Task: estimate the ωB97X-D3(BJ) result for gaseous SiEt(NMe2) (name: (dimethylamido)(ethyl)silicon).
Answer: Si–C distance (center to ligand) 1.910 Å, silicon–nitrogen distance 1.715 Å and C-Si-N bond angle 102 °

Task: estimate the ωB97X-D3(BJ) result for gaseous SiMe3(NH2) (name: aminotrimethylsilane).
Answer: Si–C distance (center to ligand) 1.869 Å, silicon–nitrogen distance 1.734 Å, min ∠C-Si-C 109 °, max. bond angle C-Si-C 112 °, smallest angle between Si–C and Si–N bonds at the same Si atom 107 ° and largest carbon–silicon–nitrogen bond angle 114 °